DFT results

(101)-oriented alpha-cristobalite SiO₂ with 4.9 Q3 Si-OH surface sites per nm², band of the symmetric C-H stretch of CH3 bonded to O (one mode per cell) at the reacting site after the step O-H* + Hf(MeCp)2Me(OMe) → O-Hf(MeCp)Me(OMe)* + MeCpH, cell area 1.6 nm² by PBEsol (remark: not checked against measurements; the product may have lower forms; rough, from few k-points) → in-plane IR intensity per cell (x + y) 110 km/mol